Calculated properties

shorted Zn₀.₆₇Mg₀.₃₃O thin-film capacitor (wurtzite structure, (0001) orientation) with ZrB₂(0001) electrodes terminated by boron, 8 cation planes thick, ordered alloy with zigzag chains of the rarer cation, AlB2-type ZrB2 strained to fit the film, abrupt single-domain model, at the interface that the polarization points away from / r2SCAN+rVV10 (remark: not checked against measurements) / area-normalised count of contacts from film oxygen to electrode boron: 11.0 per nm² / shortest O(film)–B(electrode) distance: 1.55 Å / average contact length d_avg from oxygen in the film to boron in the electrode: 1.56 Å